{"formula": "largely disordered Hf3Pt/amorphous ZrO2, with 2 O/nm² at the interface", "xc": "r2SCAN meta-GGA", "remark": "a learned potential made the glass", "electrode work function (WF) after interface cleavage [eV]": 3.620, "unrelaxed work of separation [J/m²]": 4.674}
{"formula": "Au3Zn/amorphous HfO2", "xc": "r2SCAN meta-GGA", "remark": "a learned potential made the glass", "electrode work function (WF) after interface cleavage [eV]": 4.611, "unrelaxed work of separation [J/m²]": 0.888}
{"formula": "crystalline AuMo/amorphous HfO2, with 4.5 O/nm² at the interface", "xc": "r2SCAN meta-GGA", "remark": "a learned potential made the glass", "electrode work function (WF) after interface cleavage [eV]": 5.819, "unrelaxed work of separation [J/m²]": 2.882}
{"formula": "crystalline MoZn on amorphous Al2O3 with 2 O/nm² between them", "xc": "r2SCAN meta-GGA", "remark": "a learned potential made the glass", "electrode work function (WF) after interface cleavage [eV]": 4.807, "unrelaxed work of separation [J/m²]": 1.769}